Q: What does r2SCAN give for Ba2Mo15Se19 [R-3c]?
A: The average volume of barium atoms by Bader partitioning is 29.6 Å^3, the average volume of molybdenum atoms by Bader partitioning is 14.1 Å^3 and the average volume of selenium atoms by Bader partitioning is 29.1 Å^3.

Q: What does r2SCAN give for BaHf4(PO4)6 [R-3]?
A: The average volume of barium atoms by Bader partitioning is 25.9 Å^3, the average volume of hafnium atoms by Bader partitioning is 9.9 Å^3, the average volume of phosphorus atoms by Bader partitioning is 2.7 Å^3 and the average volume of oxygen atoms by Bader partitioning is 16.7 Å^3.